Calculated properties

Calculations on Sr3Mn2Re2O12 (P21) with r²SCAN+U yield a net magnetization of 0.00 μB per atom.
Calculations on Cs2MgNiCl6 (P-3m1) with r²SCAN+rVV10 yield a net magnetization of 0.00 μB per atom.
With r2SCAN, we obtain for cubic Ba₃InS₄Br (P-43m) a net magnetization of 0.00 μB per atom.
With r²SCAN+rVV10, we obtain for orthorhombic KPdBr₃ (Pnma) a net magnetization of 0.00 μB per atom.